First-principles data

InTlP2Se6 (P-1, #2)
functional: r²SCAN+rVV10
theoretical least direct gap slope with log volume: 0.86 eV
hydrostatic bulk modulus: 20.4 GPa

Sn2BeMgAs4 (I-4, #82)
functional: r²SCAN+rVV10
theoretical least direct gap slope with log volume: -3.35 eV
hydrostatic bulk modulus: 61.9 GPa

V2O3F (Cmcm)
functional: r²SCAN+U
theoretical least direct gap slope with log volume: 3.48 eV
log moment slope with log volume: 0.06
hydrostatic bulk modulus: 113 GPa

Sc2Se3 (R-3m, #166)
functional: r²SCAN+rVV10
theoretical least direct gap slope with log volume: 2.21 eV
hydrostatic bulk modulus: 26.4 GPa

C11H10ClNO2S (P-1)
functional: r²SCAN+rVV10
theoretical least direct gap slope with log volume: 2.61 eV
hydrostatic bulk modulus: 10.4 GPa

Tl2SeBr6 (I4/m)
functional: r²SCAN+rVV10
theoretical least direct gap slope with log volume: 1.94 eV
hydrostatic bulk modulus: 22.4 GPa

Sr2YF8 (P-1)
functional: r2SCAN
theoretical least direct gap slope with log volume: 4.14 eV
log moment slope with log volume: 0.13
hydrostatic bulk modulus: 49.8 GPa

Pt2PdNiO6 (Cmmm, #65)
functional: r²SCAN+U
theoretical least direct gap slope with log volume: -3.62 eV
log moment slope with log volume: 0.02
hydrostatic bulk modulus: 218 GPa

C22H24Er2O16 (P-1, #2)
functional: r²SCAN+rVV10
remark: 4f levels left out
theoretical least direct gap slope with log volume: 0.06 eV
hydrostatic bulk modulus: 29.9 GPa

Sr3MoN4 (C2/c)
functional: r2SCAN
theoretical least direct gap slope with log volume: -1.42 eV
hydrostatic bulk modulus: 73.9 GPa

C6H7N3OS (P-1, #2)
functional: r²SCAN+rVV10
theoretical least direct gap slope with log volume: 0.88 eV
hydrostatic bulk modulus: 13.9 GPa

Mo2ZnCuO8 (P1, #1)
functional: r2SCAN
theoretical least direct gap slope with log volume: 3.39 eV
log moment slope with log volume: 0.15
hydrostatic bulk modulus: 61.3 GPa

NbKS2 (P6_3/mmc, #194)
functional: r2SCAN
theoretical least direct gap slope with log volume: -2.94 eV
hydrostatic bulk modulus: 77.5 GPa

InSiAs (Imm2, #44)
functional: r²SCAN+rVV10
theoretical least direct gap slope with log volume: -6.24 eV
hydrostatic bulk modulus: 68.5 GPa

AgSbSe2 (C2/c, #15)
functional: r2SCAN
theoretical least direct gap slope with log volume: 7.42 eV
hydrostatic bulk modulus: 35.4 GPa

W3O8 (P2/c, #13)
functional: r²SCAN+U
theoretical least direct gap slope with log volume: -0.06 eV
log moment slope with log volume: 0.18
hydrostatic bulk modulus: 131 GPa

InNaGe2O6 pyroxene
functional: r2SCAN
theoretical least direct gap slope with log volume: -3.67 eV
hydrostatic bulk modulus: 81.2 GPa

MgBaF4 (Cmcm, #63)
functional: r2SCAN
theoretical least direct gap slope with log volume: -6.70 eV
hydrostatic bulk modulus: 56.9 GPa
experimental value: MgBaF4 (orthorhombic, Cmc21): bulk modulus = 60.65 GPa (293 K, adiabatic, Hill average of measured single-crystal constants, ultrasonic pulse)

AlCuF6 (R-3, #148)
functional: r2SCAN
theoretical least direct gap slope with log volume: -2.06 eV
log moment slope with log volume: -0.01
hydrostatic bulk modulus: 51.2 GPa

MnZn4S5 (P3m1, #156)
functional: r2SCAN
theoretical least direct gap slope with log volume: -2.89 eV
log moment slope with log volume: 0.18
hydrostatic bulk modulus: 74.1 GPa

AgLa5Te8 (I-4, #82)
functional: r²SCAN+rVV10
theoretical least direct gap slope with log volume: 1.32 eV
hydrostatic bulk modulus: 52.0 GPa

ZnW2O6 (Cc)
functional: r²SCAN+U
theoretical least direct gap slope with log volume: 4.39 eV
log moment slope with log volume: 0.39
hydrostatic bulk modulus: 179 GPa

V6FeSb3O24 (R3, #146)
functional: r²SCAN+U
theoretical least direct gap slope with log volume: -1.47 eV
log moment slope with log volume: 0.00
hydrostatic bulk modulus: 33.6 GPa

HfGeSe4 (Cmc2_1, #36)
functional: r²SCAN+rVV10
theoretical least direct gap slope with log volume: 2.92 eV
hydrostatic bulk modulus: 27.5 GPa

Ag2BaSiTe2S2 (Fmm2, #42)
functional: r²SCAN+rVV10
theoretical least direct gap slope with log volume: 4.44 eV
hydrostatic bulk modulus: 35.3 GPa

Mo4MnK4O15 (P-3, #147)
functional: r²SCAN+U
theoretical least direct gap slope with log volume: 1.74 eV
log moment slope with log volume: 0.03
hydrostatic bulk modulus: 39.9 GPa

MoSeS (P-6m2, #187)
functional: r²SCAN+rVV10
theoretical least direct gap slope with log volume: -1.65 eV
hydrostatic bulk modulus: 39.8 GPa

AuSr2N (R-3m, #166)
functional: r2SCAN
theoretical least direct gap slope with log volume: 1.57 eV
hydrostatic bulk modulus: 48.0 GPa

NiCa2AsO6 (P2_1/m, #11)
functional: r²SCAN+U
theoretical least direct gap slope with log volume: -0.89 eV
log moment slope with log volume: 1.56
hydrostatic bulk modulus: 154 GPa

MoW2S6 (P-6m2, #187)
functional: r²SCAN+rVV10
theoretical least direct gap slope with log volume: -1.00 eV
hydrostatic bulk modulus: 36.5 GPa

CuMn2Ti3P6O24 (P1, #1)
functional: r²SCAN+U
theoretical least direct gap slope with log volume: -0.18 eV
log moment slope with log volume: 0.03
hydrostatic bulk modulus: 125 GPa

Al2BaAs2O7 (R32, #155)
functional: r2SCAN
theoretical least direct gap slope with log volume: 0.04 eV
hydrostatic bulk modulus: 66.6 GPa